crystal & case & method & remark & result \\
\hline
substitutional Al on the Hf site in the TaC(001)/m-HfO2(001)/TaC(001) metal–insulator–metal stack & 8.7 Å from the electrode's outer plane at interface 1, in the monoclinic HfO2, at a site bonded to 7 O, 7.5×10¹³ per cm² & r²SCAN & one site in one model & charge state at the electrode Fermi level -1 e; ΔN_Bader of the electrode due to the defect (positive for electrons gained) -0.38; Q_Bader(Al) 2.60 e; d_min of the Al atom (bond to O) 1.85 Å \\
F on O's site in a stack of amorphous HfO2 between TiN(001) electrodes & 4.5 Å from the electrode's outer plane at interface 1, in the amorphous HfO2, at a site bonded to 3 Hf, 8.6×10¹³ per cm² & r²SCAN & one site in one model & charge state at the electrode Fermi level 1 e; ΔN_Bader of the electrode due to the defect (positive for electrons gained) 0.50; Q_Bader(F) -0.79 e; d_min of the F atom (bond to Hf) 2.11 Å \\
interstitial O in a stack of amorphous SiO2 between Ru(0001) electrodes with 1.1 more O per nm² & 9.4 Å from the electrode's outer plane at interface 1, in the amorphous SiO2, 10.5×10¹³ per cm² & r²SCAN & one site in one model & charge state at the electrode Fermi level -1 e; ΔN_Bader of the electrode due to the defect (positive for electrons gained) -0.55; Q_Bader(O) -1.65 e; d_min of the O atom (bond to Si) 1.58 Å \\
F-for-O substitution in the W(110)/a-Al2O3/W(110) stack (excess O: 6.2 nm⁻²) & 8.6 Å from the electrode's outer plane at interface 1, in the amorphous Al2O3, at a site bonded to 3 Al, 8.8×10¹³ per cm² & HSE & one site in one model & charge state at the electrode Fermi level 1 e; d_min of the F atom (bond to Al) 1.78 Å \\
V_O defect in the Ti3AlC(001)–m-HfO2(001)–Ti3AlC(001) sandwich & 4.9 Å from the electrode's outer plane at interface 2, in the monoclinic HfO2, at a site bonded to 3 Hf, 7.5×10¹³ per cm² & HSE & one site in one model; includes a false magnetism of the electrode & charge state at the electrode Fermi level 0.00 e; ΔN_Bader of the electrode due to the defect (positive for electrons gained) 0.01; smallest Hf-Hf separation across the vacancy 3.33 Å \\
F_O in the TiN(001)/a-SiO2/TiN(001) stack with 1.7 excess O per nm² & 9.0 Å from the electrode's outer plane at interface 1, in the amorphous SiO2, at a site bonded to 2 Si, 8.6×10¹³ per cm² & r²SCAN & one site in one model; the defect moves or rebonds away from this site & charge state at the electrode Fermi level 0.00 e; ΔN_Bader of the electrode due to the defect (positive for electrons gained) 0.00; Q_Bader(F) -0.88 e; d_min of the F atom (bond to Si) 1.57 Å \\
N-for-O substitution in a monoclinic HfO2(010) stack with Pt(111) electrodes on both sides & 9.7 Å from the electrode's outer plane at interface 1, in the monoclinic HfO2, at a site bonded to 3 Hf, 9.4×10¹³ per cm² & LAK & one site in one model; includes a false magnetism of the electrode & charge state at the electrode Fermi level -1 e; ΔN_Bader of the electrode due to the defect (positive for electrons gained) -0.40; Q_Bader(N) -1.73 e \\
F_O in the TiN(001)/a-Ta2O5/TiN(001) stack with 5.2 excess O per nm² & 10.6 Å from the electrode's outer plane at interface 1, in the amorphous Ta2O5, at a site bonded to 2 Ta, 8.6×10¹³ per cm² & HSE & one site in one model & charge state at the electrode Fermi level 1 e; ΔN_Bader of the electrode due to the defect (positive for electrons gained) 0.28; d_min of the F atom (bond to Ta) 2.14 Å; Q_Bader(F) -0.78 e \\
N-for-O substitution in a monoclinic HfO2(010) stack with W(110) electrodes on both sides & 9.8 Å from the electrode's outer plane at interface 1, in the monoclinic HfO2, at a site bonded to 3 Hf, 9.4×10¹³ per cm² & LAK & one site in one model & charge state at the electrode Fermi level -1 e; ΔN_Bader of the electrode due to the defect (positive for electrons gained) -0.28; Q_Bader(N) -1.72 e \\
interstitial O in a stack of amorphous Al2O3 between Mo(110) electrodes & 8.8 Å from the electrode's outer plane at interface 1, in the amorphous Al2O3, 8.9×10¹³ per cm² & r²SCAN & one site in one model; includes another atom's leaving its site & charge state at the electrode Fermi level -2 e; ΔN_Bader of the electrode due to the defect (positive for electrons gained) -0.73; Q_Bader(O) -1.73 e; d_min of the O atom (bond to Al) 1.74 Å \\
N-for-O substitution in the W(110)/a-SiO2/W(110) stack (excess O: 1.8 nm⁻²) & 9.2 Å from the electrode's outer plane at interface 1, in the amorphous SiO2, at a site bonded to 2 Si, 8.8×10¹³ per cm² & r²SCAN & one site in one model & charge state at the electrode Fermi level -1 e; ΔN_Bader of the electrode due to the defect (positive for electrons gained) -0.38; Q_Bader(N) -2.32 e; d_min of the N atom (bond to Si) 1.62 Å \\
O vacancy in a stack of orthorhombic Hf0.5Zr0.5O2 between W(001) electrodes & 6.8 Å from the electrode's outer plane at interface 1, in the orthorhombic Hf0.5Zr0.5O2, at a site bonded to 2 Hf + 1 Zr, 7.5×10¹³ per cm² & LAK & one site in one model; another charge is nearly as low & charge state at the electrode Fermi level -1 e; ΔN_Bader of the electrode due to the defect (positive for electrons gained) -0.23 \\
N_O defect in a Mo(110)/m-HfO2(010)/Mo(110) MIM structure with 5.6 additional O atoms per nm² & 7.3 Å from the electrode's outer plane at interface 1, in the monoclinic HfO2, at a site bonded to 3 Hf, 9.4×10¹³ per cm² & LAK & one site in one model & charge state at the electrode Fermi level -1 e; ΔN_Bader of the electrode due to the defect (positive for electrons gained) -0.40; Q_Bader(N) -1.72 e \\
an O vacancy in a stack of monoclinic ZrO2(010) between TiN(001) electrodes & 9.9 Å from the electrode's outer plane at interface 2, in the monoclinic ZrO2, at a site bonded to 3 Zr, 9.2×10¹³ per cm² & r²SCAN & one site in one model & charge state at the electrode Fermi level 0.00 e; ΔN_Bader of the electrode due to the defect (positive for electrons gained) 0.00; smallest Zr-Zr separation across the vacancy 3.39 Å \\
an O vacancy in a stack of amorphous HfO2 between Ru(0001) electrodes & 7.3 Å from the electrode's outer plane at interface 2, in the amorphous HfO2, at a site bonded to 4 Hf, 10.5×10¹³ per cm² & r²SCAN & one site in one model; includes another atom's leaving its site & charge state at the electrode Fermi level 2 e; ΔN_Bader of the electrode due to the defect (positive for electrons gained) 0.76; smallest Hf-Hf separation across the vacancy 3.66 Å \\
interstitial O atom in a TaN(001)/amorphous HfO2/TaN(001) structure with 4.8 O/nm² added & 9.7 Å from the electrode's outer plane at interface 1, in the amorphous HfO2, 8.0×10¹³ per cm² & r²SCAN & one site in one model & charge state at the electrode Fermi level -2 e; ΔN_Bader of the electrode due to the defect (positive for electrons gained) -0.87; Q_Bader(O) -1.32 e; d_min of the O atom (bond to Hf) 2.09 Å \\